Calculated properties

According to HSE06 + Boltzmann transport with a constant mean free path, ZnCu2Zr3 (Fd-3m) (r2SCAN structure) (remark: the same calculation in r2SCAN missed its lab check) has an apparent carrier concentration from the magnitude of the mean Hall coefficient at 295 K of 3.03 ×10²² cm⁻³ and a μ_H(295 K) per nm of mean free path of 1.14 cm2/V·s.
According to r²SCAN, the recoil ejection of Cl from the surface of hydroxylated monoclinic HfO2(-111), with 2.3 terminal OH and 2.3 bridging OH per nm², then modified (OH replaced by Cl: 0.8 per nm²) (kick along the outward normal to the Cl atom, which has 3 Cl-Hf bonds to the surface and is outermost, 1.31 nm² cell at 0 K) has a mean length of its Cl-Hf bonds to the surface (before the kick) of 3.09 Å, a Bader charge on the kicked Cl atom before the kick of -0.74 e and a mean Bader charge on the bonded Hf neighbors before the kick of 2.63 e.
According to transition-state theory on HSE06-D3(BJ)//r2SCAN+rVV10, the reaction O-[C3H9Si]* + MoO2Cl2 → O-MoOCl2(O[C3H9Si])* at a full inhibitor layer of (dimethylamino)trimethylsilane (bound by SiMe3(NMe2) + H* → SiC3H9* + C2H7N; 2.7 per nm²) on OH-terminated a-MoO3 (4.1 OH/nm²) as a model for molybdenum native oxide (1.46 nm² cell, gas at 10 Pa) (remark: not checked against measurements; from a constrained structure, not a true saddle; one patch of a glass that a learned potential made; with estimated vibrations) has a log10 of the first-order rate constant for reaction of the adsorbed species, in s⁻¹, at 400 °C of 5.9.
According to transition-state theory on HSE06-D3(BJ)//r2SCAN+rVV10 with a ωB97M-V cluster correction, the reaction H* + H* → H2(g) (recombinative desorption) at the two atoms of one dimer (Si-H and Si-H) on hydrogen-terminated Si(001)-2×1 surface with one carbon atom just beneath the reaction site (2.36 nm² cell) (remark: r2SCAN+rVV10 missed its lab check on barriers) has a log10(k/s⁻¹) at 400 °C of -7.4, a log10(k/s⁻¹) at 600 °C of -2.6, a log10(k/s⁻¹) at 800 °C of 0.4 and a log10(k/s⁻¹) at 1000 °C of 2.5.
At the r2SCAN + a wind-force scattering model level, the migration of a lattice Si atom into a neighboring V_Si site in titanium monosilicide (Pnma) (3.42 Å jump with fractional vector 0.5, 0, -0.21) (remark: this method missed its lab check; may be far off, as the crystal has few carriers; its sign is often wrong in transition metals) shows an electron-wind coefficient K = Z*_wind ρ for current along the jump (negative for a push along the electron flow) of 93 μΩ-cm and an electron-wind parameter K (Z*_w ρ) for I ∥ a, counted negative when the wind drives the atom along the electron flow of 60 μΩ-cm.
According to ωB97M(2)//PBE0-D3(BJ), the gas-phase reaction [Y(SH)3]2 → 2 Y(SH)3 (remark: not checked against measurements) has a 298 K dissociation enthalpy of 280.0 kJ/mol.
At the ωB97M-V//ωB97X-D3(BJ) level, PS⁺ → S⁺ + P (gas phase) (remark: not checked against measurements; unsure, as CCSD(T) disagrees) shows a dissociation energy at 0 K of 7.16 eV.
At the DD-RSH-CAM level, Ni in an interstitial position (Ni_i) in Al3YN4 (Cm) (an ordered alloy) (remark: a lower state may be missing; a further charge may be stable; this method missed its lab check) shows a highest stable charge state of 2 e and a lowest value of q among the stable charge states of 0.00 e.
At the r2SCAN+rVV10//rev-vdW-DF2 level, CpH adsorbed on Ru(10-15) (remark: the same calculation in rev-vdW-DF2 missed its lab check) shows a ΔE_ads (negative for stable adsorption) of -3.18 eV and a formation energy ΔE_f with respect to gaseous CH4 and H2 of 3.59 eV.
According to ωB97M-V/SMD//B3LYP-D4, the Si-H cleavage reaction between the H2F3⁻ anion and the native oxide layer on Si in aqueous media (cluster model: Si(OSiH3)3-H) (3 further explicit waters, etchant at 1 mol/L, associative path) (remark: this method missed its lab check) has a Gibbs energy ΔG of the post-reactive complex relative to the reactants at infinite separation (25 °C) of -82.9 kJ/mol.
At the r²SCAN level, the 7 In atoms in amorphous 1:3:6 indium-gallium-zinc oxide (defect-free, quenched sample 3) (remark: not checked against measurements; a learned potential made the glass) shows a σ of the initial-state In 1s CLS over atoms of 0.18 eV, a most negative deviation of the initial-state indium 1s binding energy from its mean of -0.30 eV and a highest initial-state In 1s core-level shift (CLS) with respect to the atoms' mean binding energy of 0.23 eV.
According to r2SCAN+rVV10, scandium-doped tetragonal HfO2 (space group P42/nmc) with Sc on 12.5% of its cation sites and compensating vacancies on 3.12% of its O sites (clamped to the polar phase's (111) plane at 0% biaxial strain, in its own lowest orientation, one quasi-random Hf28Sc4O62 cell) (remark: this method missed its lab check; the tetragonal cell is distorted, and is tetragonal only on average) has an average clamped static dielectric constant of 30.8, a static ε_zz at fixed strain, z along the film normal and the fourfold axis at about 55° to z of 27.6, a lowest principal clamped static permittivity ε^S of 19.7, an intermediate principal static dielectric constant at constant strain of 32.2 and a maximum principal value of the clamped static dielectric tensor (constant strain) of 40.4.
At the r²SCAN level, a Ga atom (bonded to 4 O; 2.82 Å from the defect) at interstitial H (charge -1; as a hydroxyl; nearest metals Ga at 2.5 Å, In at 2.7 Å, Ga at 2.8 Å, In at 3.1 Å and Ga at 3.3 Å) in a-InGaO (In:Ga = 1:1) (remark: not checked against measurements; a learned potential made the glass; it may ionize in a larger cell; metals trap two of the electrons, and in HSE06 such forms are almost never as stable as charge +1; includes a lasting rearrangement of the glass; without the cell's charged background, about 0.2 eV higher per unit of positive charge; with the core hole its sign may differ) shows an initial-state Ga 1s binding energy relative to the average for gallium in the defect-free film of -0.05 eV and a defect-induced initial-state shift in the Ga 1s binding energy of the same atom of 0.01 eV.
According to r2SCAN+rVV10, a ferroelectric Pca2_1 ZrO2(111) film sandwiched between Ti(0001) electrodes under short-circuit conditions (6 cation planes thick, hcp Ti strained to fit the film, single domain, polarization counted from cubic fluorite) (remark: not checked against measurements; the electrode is strained by up to 7.4%; an electrode reconstructed; an interface reacted) has an out-of-plane polarization at the film center normalized to the bulk value of 108 %.
According to harmonic transition-state theory on r2SCAN+rVV10//rev-vdW-DF2, the reaction Mo((CH3)3CN)2Cl2* → Mo(CH3C(CH2)(CH3)N)((CH3)3CN)Cl2* + H* on Mo(110) precovered with 6.8 N per nm² (1.75 nm² cell) (remark: the same calculation in rev-vdW-DF2 missed its lab check on clean surfaces' barriers; the surface itself rearranges; the layer rearranges into a higher form than its reference, and a lower one may exist) has a base-10 logarithm of the per-site reverse rate constant in s⁻¹ at 300 °C and unit coverages of 0.2 and a log10 γ (reaction probability per gas-phase collision with the surface, no blocking by the layer, 300 °C) of 0.0.
According to rev-vdW-DF2//r2SCAN+rVV10, acetic acid adsorbed on dried amorphous SiO2, with strained, exposed Si and 1.4 free OH per nm² (coverage 0.69 per nm², reacted: split into C2H3O2 (on Si) and H (on O), 1 O-H bond opened) (remark: the same calculation in r2SCAN+rVV10 missed its lab check; one small patch, and a learned potential made the glass; the surface is metastable, as it has a lower form; other products may be lower) has an energy change on reactive adsorption of the gas-phase molecule (negative if exothermic) of -2.08 eV.
At the r2SCAN+rVV10//rev-vdW-DF2 level, solid C8H12GeO8 (SMILES CC(=O)[O][Ge]([O]C(C)=O)([O]C(C)=O)[O]C(C)=O) (molecular crystal, space group P-421c, 2 formula units per primitive cell, hypothetical packing copied from the Si analogue) (remark: the same calculation in rev-vdW-DF2 missed its lab check on differences between like compounds; melting and decomposition are ignored) shows a log10 of the vapor pressure in Pa at 25 °C of -4.3, a log10 of the vapor pressure in Pa at 100 °C of -0.2, a log10 of the vapor pressure in Pa at 150 °C of 1.7, a log10 of the vapor pressure in Pa at 200 °C of 3.2 and a solid–vapour equilibrium temperature at 1 Torr of 437 K.
According to r²SCAN, a vacant Ge site near the interface between a pseudomorphic Si0.75Ge0.25 layer and its Si(001) substrate (4.9 Å into the Si0.75Ge0.25 from interface 1, at a site bonded to 1 Ge + 3 Si, Fermi level at the VBM of Si0.75Ge0.25, against Ge) (remark: one site in one model; not checked against measurements) has a formation energy of the +2 charge state of 4.06 eV, a formation energy of the +1 charge state of 3.78 eV, a formation energy of the 0 charge state of 3.55 eV, a formation energy of the -1 charge state of 3.84 eV and a formation energy of the -2 charge state of 4.35 eV.
At the scalar-relativistic r2SCAN level, an isolated pair of neutral P and Te atoms (lowest electronic state found, spin-unrestricted) shows a ⟨S²⟩ at 0.6 Å of 0.77, a ⟨S²⟩ at 0.7 Å of 0.76, a ⟨S²⟩ at 0.8 Å of 0.77, a ⟨S²⟩ at 0.9 Å of 0.77, a ⟨S²⟩ at 1 Å of 0.76 and a ⟨S²⟩ at 1.1 Å of 0.76.
At the optB86b-vdW on r2SCAN geometries level, vacancy-mediated Si diffusion in AlTi2C (P63/mmc) (on Al's site, paired with a vacancy of Al) (remark: not checked against measurements; activation energies built on it missed their lab check) shows an activation energy for migration within the (001) plane of 0.85 eV and a highest saddle-point energy for solute jumps, relative to the most stable solute–vacancy pair of 0.72 eV.
At the scalar-relativistic PBE0 level, an isolated S⁰–Mn⁰ atom pair (lowest electronic state found, relative to the separate atoms) (remark: not checked against measurements) shows an energy relative to the separated atoms at R = 1.1 Å of 38.82 eV, an energy relative to the separated atoms at R = 1.2 Å of 24.24 eV, an energy relative to the separated atoms at R = 1.3 Å of 14.68 eV, an energy relative to the separated atoms at R = 1.4 Å of 8.166 eV, an energy relative to the separated atoms at R = 1.5 Å of 3.705 eV and an energy relative to the separated atoms at R = 1.6 Å of 0.721 eV.
At the optB88-vdW//rev-vdW-DF2 level, Ni(acac)2 adsorbed on Ni/Si-terminated NiSi(111) precovered with 2.6 Si per nm² (1.54 nm² cell, acac: acetylacetonate) (remark: the same calculation in rev-vdW-DF2 missed its lab check on clean surfaces) shows a ΔE_ads (negative for stable adsorption) of -1.84 eV.
According to r2SCAN-D4//ωB97X-D3(BJ), the ionizing collision of an electron with a free ReOF4 molecule producing ReF4 + O⁺ + 2e (remark: not checked against measurements) has a 0 K thermochemical threshold energy of 20.30 eV.
According to r²SCAN, an In atom (bonded to 5 O; 3.71 Å from the defect) at interstitial H (charge +1; as a hydroxyl; nearest metals Ga at 2.5 Å, Zn at 2.5 Å, Zn at 2.6 Å, Zn at 2.7 Å and In at 2.8 Å) in amorphous 1:1:4 indium-gallium-zinc oxide (remark: not checked against measurements; a learned potential made the glass; without the cell's charged background, about 0.2 eV higher per unit of positive charge; with the core hole its sign may differ) has an initial-state In 1s binding energy relative to the average for indium in the defect-free film of -0.02 eV and a defect-induced initial-state shift in the In 1s binding energy of the same atom of 0.08 eV.
According to HSE06 on r2SCAN geometries, S on As's site at the Ga core of the perfect 60° dislocation in gallium arsenide (F-43m) (Burgers vector 1/2⟨110⟩, line along ⟨110⟩, glide plane (111), core structure: glide set, with a 5/7 ring and a single period, one defect per 16.0 Å of line) (remark: the same calculation in r2SCAN missed its lab check in Si; includes the potential of a charged line, which depends on the cell) has a binding energy to the dislocation (positive = attractive) at a Fermi level 0.17 eV above the VBM of 0.38 eV and a binding energy to the dislocation (positive = attractive) at a Fermi level 1.08 eV above the VBM of 0.96 eV.
At the rev-vdW-DF2 level, the band of the rock of NH2 bonded to Si (the lower in wavenumber of 2 such; one mode per cell) at the reacting site after the step N-MoF5* + NH3 → N-MoF4(NH2)* + HF (earlier: MoF6 binds at N-H and loses F as HF; one surface proton had also moved) on β-Si3N4(0001) surface terminated with 6.0 NH2 and 6.0 NH per nm² (1.5 nm² cell) (remark: not checked against measurements; the product may have lower forms; less sure, as it couples to atoms that were held) shows an out-of-plane IR intensity per cell of 0.2 km/mol.
According to RPBE//r2SCAN+rVV10, the reaction Hf(PMe3)* + PMe3(g) → Hf(PMe3)2* at the added Hf atom (originally bonded to 6 F) on HfF4(100) with an extra HfF4 formula unit (1.52 nm² cell) (remark: not checked against measurements; a state may be metastable) has a ΔE_uptake of the ligand of -0.43 eV.
At the r2SCAN-D4/SMD//B3LYP-D4 with no outer waters level, the aqueous conversion of [In(C2H3O2)2(H2O)4]⁺ (octahedral, singlet, ligand bound by 2 carboxyl O) to [In(C2H3O2)2(H2O)5]⁺ (pentagonal bipyramidal, singlet, ligand bound by 2 carboxyl O) (balanced by liquid water; ligand, in any protonation state: acetate) (remark: not checked against measurements) shows a standard Gibbs free energy change at 25 °C of 18.4 kJ/mol.
At the ωB97M-V//ωB97X-D3(BJ) level, the gas-phase dissociative ionization e⁻ + AsH2(NEtMe) → AsH(NEtMe) + H⁺ + 2 e⁻ (remark: not checked against measurements) shows a 0 K thermochemical threshold energy of 16.27 eV.
At the r²SCAN level, an unsupported (111) film with a thickness of 0.67 nm, made of tantalum (Im-3m) (7 atomic layers) (remark: not checked against measurements; magnetic here, unlike the bulk, perhaps spuriously) shows a per-atom excess energy E_exc vs. bulk (0 K) of 1.003 eV/atom and a surface excess energy based on nominal area at 0 K of 2.97 J/m2.
At the r²SCAN level, an O atom (bonded to 3 In and 1 Ga; 3.82 Å from the defect) at interstitial H (charge +1; as a hydroxyl; nearest metals Zn at 2.2 Å, Ga at 2.3 Å, In at 2.4 Å, In at 2.6 Å and Zn at 2.7 Å) in glassy InGaZnO4 (remark: not checked against measurements; a learned potential made the glass; without the cell's charged background, about 0.2 eV higher per unit of positive charge; with the core hole its sign may differ) shows an initial-state O 1s binding energy relative to the average for oxygen in the defect-free film of 0.10 eV and a defect-induced initial-state shift in the O 1s binding energy of the same atom of 0.11 eV.
At the HSE06+rVV10 on r2SCAN+rVV10 geometries level, single Bi atom on freestanding 1H-WSe2 monolayer with an Se divacancy formed by removing the top and bottom Se atoms of one column (remark: the same calculation in r2SCAN+rVV10 missed its lab check) shows an E_sheet + E_free atom − E_sheet+atom at the most stable site of 2.79 eV, an E_TS − E_free atom for penetration through the sheet of 0.07 eV, an energy at the most stable site relative to an adatom on the pristine sheet of -2.44 eV and an energy difference between the penetration transition state and an adatom on the pristine sheet, positive if the transition state is higher of 0.41 eV.